KInTe2 (110) deposited on Cs2PtCl6 (111)
functional: r2SCAN+rVV10
work of interfacial separation: 0.33 J/m^2
minimum atom–atom distance between film and substrate: 3.20 Å
interfacial dipole energy: -1.01 eV

Nb-terminated NbB2 (0001) covered by Ca (001)
functional: r2SCAN+rVV10
work of separation (WoS): 2.11 J/m^2
W_adh (upper limit 2 × metal surface energy): 1.10 J/m^2
Young contact angle θY: 0 deg
metal–substrate distance: 2.83 Å